## SiO2 on Si0.75Ge0.25(110) strained to Si, Si dangling bond (backed by three Si, a centre of the Pb family) (charge -1; 0.5 Å into the Si0.75Ge0.25 from the interface; nearest its centre are Si at 0.0 Å, Si at 2.3 Å and Si at 2.3 Å) in a stack
PBEsol on HSE06 geometries results
remark: atoms' shifts narrowly missed their lab check; one small model of the interface
initial-state shift in the 2p binding energy of one silicon atom caused by the defect centered 0.0 Å away: -0.96 eV
change in Si 2p binding energy on introducing the defect (initial-state model, 3-atom average at 2.3 Å from the defect centre): -0.48 eV
initial-state shift in the 1s binding energy of one oxygen atom caused by the defect centered 3.2 Å away: -0.42 eV
initial-state shift in the 1s binding energy of one oxygen atom caused by the defect centered 3.3 Å away: -0.45 eV
initial-state O 1s BE shift due to the defect for the atom with the lower of 2 distinct values 3.4 Å from its center: -0.44 eV
mean initial-state O 1s core-level shift (CLS) in binding energy due to the defect for 2 atoms at 3.4 Å from its centre (higher in value of 2 inequivalent sets there): -0.34 eV

## Si3N4-covered Si(001), Si vacancy (charge -1; spin moment 1 μB; 9.3 Å into the Si from the interface; nearest its centre are Si at 0.9 Å, Si at 2.1 Å and Si at 2.2 Å) in a stack
PBEsol on HSE06 geometries results
remark: atoms' shifts narrowly missed their lab check; one small model of the interface
initial-state shift in the 2p binding energy of one silicon atom caused by the defect centered 4.2 Å away: -0.21 eV

## SiO2/4H-SiC(11-20) interface, C vacancy (charge +2; 6.9 Å into the 4H-SiC from the interface; nearest its centre are Si at 2.0 Å, Si at 2.0 Å and Si at 2.0 Å) in a stack
PBEsol on HSE06 geometries results
remark: atoms' shifts narrowly missed their lab check; one small model of the interface
change in Si 2p binding energy on introducing the defect (initial-state model, 3-atom average at 2.0 Å from the defect centre): 1.36 eV
initial-state shift in the 2p binding energy of one silicon atom caused by the defect centered 2.1 Å away: 1.42 eV
change in C 1s binding energy on introducing the defect (initial-state model, 12-atom average at 3.1 Å from the defect centre): 1.01 eV
initial-state shift in the 2p binding energy of one silicon atom caused by the defect centered 3.2 Å away: 0.86 eV

## SiO2-covered Si(001), Si dangling bond (backed by three Si, a model of the Pb1 centre) with added S (charge 0; spin moment 1 μB; 0.3 Å into the Si from the interface; nearest its centre are Si at 1.0 Å, S at 1.0 Å and Si at 2.2 Å) in a stack
PBEsol on HSE06 geometries results
remark: atoms' shifts narrowly missed their lab check; one small model of the interface
initial-state shift in the 2p binding energy of one silicon atom caused by the defect centered 1.0 Å away: 0.49 eV
initial-state shift in the 2p binding energy of one silicon atom caused by the defect centered 2.2 Å away: 0.46 eV
initial-state shift in the 2p binding energy of one silicon atom caused by the defect centered 3.0 Å away: 0.01 eV
initial-state shift in the 2p binding energy of one silicon atom caused by the defect centered 3.1 Å away: 0.05 eV
initial-state O 1s BE shift due to the defect for the atom with the lower of 2 distinct values 3.5 Å from its center: -0.10 eV
change in O 1s binding energy on introducing the defect (initial-state model, single atom, higher in value of 2 kinds of site 3.5 Å from the defect centre): -0.02 eV